First-principles data

Crystal	Symmetry	Case	Method	Remark	Result
Zr₃SeS₅	Pnma, no. 62	-	r2SCAN+rVV10	-	formation energy -1.74 eV/atom
MgMnF₄	P2/c, no. 13	-	r2SCAN+U	the magnetic order is undecided	net magnetization 0.83 μB per atom
Zr₄O₅N₂	Fmm2, no. 42	(011) surface plane	r2SCAN meta-GGA	-	γ_surf 1.33 J/m^2
K₂MgSb	Cmcm, no. 63	-	r2SCAN, from the optical spectrum	-	Drude plasma frequency 1.83 eV